When a C atom (bonded to 3 H and C; one of 2 alike) of intact adsorbed iPrOH on clean h-La₂O₃(0001) surface (coverage 0.83 per nm²) is calculated with r2SCAN+rVV10, the bond length C-H is 1.09 Å, the bond length C-C is 1.51 Å and the height above the adsorbate-free surface's top heavy atom is 3.4 Å.
We ran r2SCAN+rVV10 on a C atom (in C2H5O; bonded to 3 H and C) of the adsorbed product of the step OH* + EtOH → OEt* + H2O on (001)-oriented anatase TiO₂ after surface hydroxylation (4.7 × 10¹⁴ terminal OH groups/cm²) (coverage 0.78 per nm²) (remark: the real surface's full reconstruction is left out; the product may have lower forms) and found that its bond length C-H is 1.09 Å, its bond length C-C is 1.51 Å and its height above the adsorbate-free surface's top heavy atom is 1.7 Å.
When a C atom (bonded to 3 H and Si) of intact adsorbed SiMe(OMe)3 on uncovered (111) face of copper (coverage 1.14 per nm²) is calculated with r2SCAN+rVV10, the bond length C-H is 1.09 Å, the bond length C-Si is 1.84 Å and the height above the adsorbate-free surface's top heavy atom is 4.0 Å.
We ran r2SCAN+rVV10 on a C atom (bonded to H and 2 C, and to 2 Co of the surface; one of 2 alike) of intact adsorbed RuCp2 on uncovered (0001) face of cobalt (coverage 1.19 per nm²) (remark: partly dissociated, with a bond stretched by over 18%; at best metastable, as a reacted form is lower) and found that its bond length C-H is 1.09 Å, its shortest bond length C-C is 1.46 Å, its longest bond length C-C is 1.53 Å, its shortest bond length C-Co (to the surface) is 2.06 Å, its longest bond length C-Co (to the surface) is 2.33 Å and its height above the adsorbate-free surface's top heavy atom is 1.9 Å.
We ran r2SCAN+rVV10 on a C atom (bonded to H and 2 O, and to Ta of the surface) of intact adsorbed HCOOH on uncovered (110) face of tantalum (coverage 0.81 per nm²) and found that its bond length C-H is 1.09 Å, its shortest bond length C-O is 1.41 Å, its longest bond length C-O is 1.48 Å, its bond length C-Ta (to the surface) is 2.23 Å and its height above the adsorbate-free surface's top heavy atom is 1.9 Å.
We ran r2SCAN+rVV10 on a C atom (bonded to 2 H, C and Al; one of 3 alike) of intact adsorbed AlEt3 on unpassivated germanium (100) in the p(2×2) tilted-dimer structure (coverage 0.78 per nm²) (remark: at best metastable, as a reacted form is lower) and found that its bond length C-H is 1.10 Å, its bond length C-C is 1.53 Å, its bond length C-Al is 2.00 Å and its height above the adsorbate-free surface's top heavy atom is 2.5 Å.
We ran r2SCAN+rVV10 on a C atom (bonded to 2 H, N and C; C-N 1.49 Å, C-C 1.52 Å; one of 2 alike) of intact adsorbed SiH2(NEt2)2 on clean NiSi(010) (Pnma setting, b the shortest axis) (coverage 0.44 per nm²) (remark: the thin slab distorts; the surface is metastable, as it has a lower form) and found that its bond length C-H is 1.09 Å and its height above the adsorbate-free surface's top heavy atom is 2.5 Å.
When a C atom (in C9H17N2Zr; bonded to H, 2 C and Zr; one of 5 alike) of the adsorbed product of the step O-H* + ZrCp(NMe2)3 → O-Zr(C5H5)(NMe2)2* + HNMe2 on hydroxylated (0001) slab of wurtzite ZnO (bridging OH: 5.6 nm⁻²) (coverage 0.92 per nm²) is calculated with r2SCAN+rVV10 (remark: the slab has an unscreened polarization field; the product may have lower forms), the bond length C-H is 1.08 Å, the shortest bond length C-C is 1.41 Å, the longest bond length C-C is 1.42 Å, the bond length C-Zr is 2.58 Å and the height above the adsorbate-free surface's top heavy atom is 3.7 Å.
We ran r2SCAN+rVV10 on a C atom (in a molecule with no bond to the surface; bonded to H, 2 C and Hf; one of 10 alike) of intact adsorbed HfCp2Cl2 on α-cristobalite SiO2(101) with 4.9 single silanols per nm² (coverage 0.61 per nm²) and found that its bond length C-H is 1.08 Å, its shortest bond length C-C is 1.41 Å, its longest bond length C-C is 1.42 Å, its bond length C-Hf is 2.49 Å and its height above the adsorbate-free surface's top heavy atom is 4.8 Å.